Computed values

| Formula | Symmetry | Functional | Remark | Result |
|---|---|---|---|---|
| CuAg2AsS4 | I-4 | r2SCAN with spin–orbit coupling | The undoped crystal's own electrons and holes change the coefficient by 10 μV/K or more up to 10¹⁸ per cm³ at 600 K and up to 10¹⁹ at 900 K, and the second set's often at heavier doping and lower temperature too. Those values, of which some even have their sign reversed, hang on the gap, and on giving electrons and holes the same relaxation time. r2SCAN usually makes a gap too narrow. HSE06 gives these bands a gap of 1.34 eV | ni(300 K) 1.9e+14 cm⁻³; ni(600 K) 1.8e+17 cm⁻³; ni(900 K) 3.2e+18 cm⁻³ |
| 1:2 ordered perovskite Ta2CaBa3O9 | - | DFT (r2SCAN) | - | average ħω_LO 62 meV |
| CaB12H12 | C2/c | DFT (r2SCAN) | - | mean on-site force constant Φii of Ca 71 N/m; mean on-site force constant Φii of B 446 N/m; mean on-site force constant Φii of H 152 N/m |
| CrGaInF6 | C2 | r2SCAN+U and HSE06 | - | maximum effective transverse piezoelectric coefficient e31,f 0.23 C m⁻²; largest piezoelectric energy harvesting (PEH) figure of merit 0.79 GPa |